Computed values

monoclinic ordered PtSe1.5Te0.5 (space group C2/m), two-dimensional crystal, 1-layer slab | mTASK | electron affinity: 3.8 eV
tetragonal intermetallic Fe2Ru4InGa (space group P4/mmm) | r²SCAN | net magnetic moment: 0.8 μB/atom
rhombohedral Ca4N2BrI (space group R-3m), (11-20) facet, 3.7 Å thick film | HISS+SOC | electron affinity: 1.6 eV
hexagonal intermetallic Pd5Zn (space group P-62m), (10-10) facet, 12.3 Å thick film | MS-B86bl | density of states within about 0.2 eV of the Fermi level: 1.622 states/eV per atom
ZnSb2Te (space group R3m), I substituting for Te, 1 in 7 | BEEF-vdW | substitution energy: 0.0 eV
monoclinic ordered HfSe1.25Te0.75 (space group Pm) | HSE06+D3(BJ) | calculated band gap: 0.3 eV
triclinic TlWOBr4 (space group P-1), S-for-O substitution, 1 of 4 replaced | optB86b-vdW | density of states within about 0.4 eV of the Fermi level: 0.499 states/eV per atom
tetragonal intermetallic TiCoAl5 (space group P4/mmm) | r²SCAN | density of states within about 0.4 eV of the Fermi level: 0.381 states/eV per atom
monoclinic Sn2ZrS2Se4 (space group Cm), two-dimensional crystal, 2 monolayers | HSE12s | calculated smallest direct gap: 1.674 eV
rhombohedral Ge2BiGaTe5 (space group R3m), neutral native Bi interstitial, 36-atom supercell, elemental reference states | rVV10 | formation energy: 0.1 eV
Ga4N2AsSb (space group P-4m2) | HSE (remark: doubtful) | density of states within about 0.4 eV of the Fermi level: 0.157 states/eV per atom
hexagonal palladium monotelluride, Ru-for-Pd substitution, 1 of 16 replaced | HSE | substitution energy: 0.6 eV
monoclinic lithium cadmium indium selenide LiCdInSe3 (space group Cm), (010) facet, 4.2 Å thick film | HSE | ionization energy: 6.6 eV
intermetallic Pd2Al, thin (001)-oriented layer, about 15 Å thick, with gold in place of the outermost palladium | GGA-PBEsol | calculated band gap: 0.0 eV
tetragonal barium copper aluminum silicide BaCuAlSi2 (space group I-4m2), (100) facet, 6.5 Å thick film | DFT-LDA | work function: 3.9 eV
tetragonal intermetallic Pt2CuIn (space group I4/mmm), (100) facet, 6.0 Å thick film | r²SCAN | surface energy: 1.6 J/m2
tetragonal CZTS (Cu2ZnSnS4) (space group I-42m), Mo-for-Cu substitution, 1 of 8 replaced | PBEsol+DMFT | largest lasting moment of a d shell in the paramagnet: 0.249 μB | largest instantaneous moment of a d shell: 1.574 μB
CaGeO3 perovskite (space group Pnma), (001) surface, 10.5 Å film | vdW-DF | ionization energy: 6.1 eV
Ru2Ge3 (space group P-4c2), Mo substituting for Ge (5-fold site), 4.17% Mo | TPSS | calculated gap between filled and empty levels: 0.000 eV
monoclinic tin rhenium selenide Sn3ReSe8 (space group Cm) | rev-vdW-DF2 | density of states within about 0.4 eV of the Fermi level: 0.357 states/eV per atom
triclinic ScSeS (space group P-1), (100) facet, 11.2 Å thick film | HSE12 (remark: doubtful: it includes the strain energy of another functional's geometry) | surface energy: 0.7 J/m2
triclinic Zn6S3SeTe2 (space group P1), Cl-for-S substitution (site 1 of 3), 1 of 6 replaced | HSE (remark: doubtful: it includes the strain energy of another functional's geometry) | substitution energy: 1.6 eV
orthorhombic niobium iron germanide NbFeGe (space group Pnma) | GGA-PBEsol | formation energy: -0.4 eV/atom
monoclinic titanium iridium silicide Ti2IrSi2 (space group C2/m), Ru-for-Ir substitution, 1 of 6 replaced | HSE | density of states within about 0.4 eV of the Fermi level: 0.459 states/eV per atom
tetragonal intermetallic CaY2Au3 (space group P4/mmm), (101) facet, 10.1 Å thick film | HSE12s+SOC (remark: doubtful: it includes the strain energy of another functional's geometry) | surface energy: 1.2 J/m2
trigonal YbK2CsP2O8 (space group P-3m1), Se-for-O substitution (site 1 of 2), 1 of 16 replaced | r²SCAN (remark: 4f levels left out) | calculated widest gap near the Fermi level: 4.355 eV | calculated gap between filled and empty levels: 4.355 eV
Sc3As2S (space group P-3m1) | r2SCAN+D3(BJ) | density of states within about 0.2 eV of the Fermi level: 0.291 states/eV per atom
monoclinic iridium aluminum germanide Ir2Al8Ge (space group C2/m), (010) facet, 14.2 Å thick film | HSE | work function: 4.3 eV
orthorhombic intermetallic W6Mo (space group Fmmm), (100) facet, 7.9 Å thick film | AM05 (remark: doubtful: it includes the strain energy of another functional's geometry) | surface energy: 4.3 J/m2
trigonal rubidium magnesium iridium chloride RbMgIrCl6 (space group P312) | DFT-LDA | calculated widest gap near the Fermi level: 2.051 eV | calculated gap between filled and empty levels: 2.051 eV
LaYbH2O4 (space group Pm) | PBE0 (remark: 4f levels left out) | calculated band gap: 6.1 eV
tetragonal titanium molybdenum germanide Ti2MoGe2 (space group P4/mbm) | GGA-PBEsol | formation energy: -0.6 eV/atom